{"compound": "Cu3S2Se", "space_group": "R3m", "method": "SevenNet-0 (machine-learned potential)", "remark": "without LO-TO splitting", "highest zone-center phonon frequency [cm⁻¹]": 305}
{"compound": "LaMg2Cu2", "space_group": "I4/mmm", "method": "optB88-vdW", "remark": "without LO-TO splitting", "highest zone-center phonon frequency [cm⁻¹]": 320}
{"compound": "Ga3AlP2As2", "space_group": "Pmm2", "method": "DFT-r2SCAN", "remark": "without LO-TO splitting", "highest zone-center phonon frequency [cm⁻¹]": 428}
{"compound": "LiBa2CuAs2", "space_group": "P-6m2", "method": "DFT-PBEsol", "remark": "without LO-TO splitting", "highest zone-center phonon frequency [cm⁻¹]": 393}
{"compound": "AgTeF6", "space_group": "Fm-3m", "system": "+0.8% biaxial strain in the (111) plane", "method": "HISS", "remark": "without LO-TO splitting", "highest zone-center phonon frequency [cm⁻¹]": 530}
{"compound": "KNa2Au3P2", "space_group": "R-3m", "system": "+4.5% shear strain between [1-100] and [0001]", "method": "DFT-PBEsol", "remark": "without LO-TO splitting", "highest zone-center phonon frequency [cm⁻¹]": 357}
{"compound": "BaB2GeO6", "space_group": "R-3", "system": "[0001] axis strained uniaxially by -1.5%", "method": "DFT-PBEsol", "remark": "without LO-TO splitting", "highest zone-center phonon frequency [cm⁻¹]": 1223}
{"compound": "WRh", "space_group": "P4/mmm", "method": "DFT-r2SCAN", "remark": "without LO-TO splitting", "highest zone-center phonon frequency [cm⁻¹]": 185}